First-principles data

| formula | symmetry | system | theory | theoretical E_g^dir [eV] | experiment |
|---|---|---|---|---|---|
| HfSiGe2O8 | Cmmm | - | r2SCAN0 | 5.494 | - |
| In4GaP4As | I-4m2 | - | DSH | 1.312 | - |
| InAl4P5 | Imm2 | +4.5% shear strain between [100] and [001] | PBEsol | 1.302 | - |
| Bi2S3 | C2/m | - | SCAN | 0.902 | Bi2S3 (Pnma): smallest direct gap 1.7 eV (electrodeposited film) |
| Sc3GaN4 | Pmmm | - | vdW-DF-cx | 0.467 | - |
| tetragonal WO3 | P4/ncc | -1.5% uniaxial strain along [110] | DSH | 3.101 | unstrained WO3 (P21/c): smallest direct gap 3.5 eV (direct optical gap, photoelectrochemical) |
| white P | P-1 | - | LDA | 2.858 | band gap 1.9 eV (fibrous red phosphorus) |
| CdAs2 | I4_122 | -2.25% uniaxial strain along [110] | TM | 0.885 | - |